Computed values

With r²SCAN, we obtain for monoclinic Ga3AsS3 [Cm, no. 8] a high-frequency dielectric constant ε_∞ (r2SCAN) of 6.60. With r²SCAN, we obtain for Lu5YN4 [P-3m1] (remark: the magnetic order is undecided) a highest magnetic moment on any atom of 0.42 Bohr magnetons, a volume magnetization μ_0M of 0.07 T, an absolute spin polarisation at the Fermi level of 10 % and a min(E_non-FM) − E_FM of 1 meV per magnetic atom. With HSE, we obtain for orthorhombic WBaNF5 [Pna2_1, no. 33] a net magnetization of 0.00 μ_B/atom. With Boltzmann equation in r²SCAN+U, we obtain for CrAlMgO4 spinel [Imma, no. 74] (temperature: 600) an average frequency-normalised phonon broadening at 600 K from r2SCAN+U Boltzmann transport calculations of 1.38 % and a relative contribution of phonon coherences to the lattice thermal conductivity at 600 K (BTE, r2SCAN+U) of 4.28 %. With r²SCAN+rVV10, we obtain for orthorhombic ClF8B [Amm2, no. 38] a cell volume per atom of 11.8 Å^3/atom. With HSE06, with r²SCAN's spin-orbit correction, we obtain for orthorhombic ZrGeO4 [Cmmm, no. 65] (wavelength: 193, thickness: 1200, diameter: 40, bias: 3, gap: HSE06, bands: semilocal) a computed bandgap of the photodiode absorber of 3.07 eV. With r²SCAN+rVV10, we obtain for the (100) surface of cristobalite-type BPO4 [I-4] an ionization potential of 9.24 eV. With Boltzmann equation in the hybrid HSE06, we obtain for tetragonal Li2O [P4_2/mnm, no. 136] (temperature: 300, grain: 20) a direction-averaged lattice thermal conductivity κ_lat at 300 K from the HSE06 phonon BTE of 21.35 W/m-K, a phonon thermal conductivity κ_ph in the direction where it is lowest, from the Boltzmann equation with HSE06 at 300 K of 17.17 W/m-K, a ratio of maximum to minimum directional lattice thermal conductivity at 300 K from the Boltzmann transport equation with HSE06 of 1.73, an average phonon linewidth-to-frequency ratio at 300 K from the Boltzmann transport equation with HSE06 of 1.60 %, a proportion of lattice thermal conductivity due to interband phonon tunnelling at 300 K (Boltzmann transport, HSE06) of 2.51 % and an orientation-averaged phonon thermal conductivity at 300 K for a crystallite size of 20 nm, calculated with the HSE06 hybrid functional of 11.9 W/m-K. Calculations on monoclinic Fe17Tb2C [C2/m, no. 12] with r²SCAN yield a bulk modulus of 145 GPa. Calculations on tetragonal FeMnAs [P4/nmm, no. 129] (double counting: fixed, bands: r2scan, kelvin: 600) with r²SCAN+DMFT at 600 K with a fixed double counting, paramagnetic, with an assumed rate for phonons yield a DMFT resistivity at 600 K of 212 μΩ cm and a S(600 K) from paramagnetic DMFT of -9 μV/K. Calculations on orthorhombic Zn3BaO4 [Cmc2_1, no. 36] with r²SCAN, of the electrons alone, at long wavelengths yield a double refraction of 0.023 and an index of refraction of 2.047. With HSE, we obtain for tetragonal GaMg2SbN4 [I-4, no. 82] a computed energy band gap of 2.77 eV.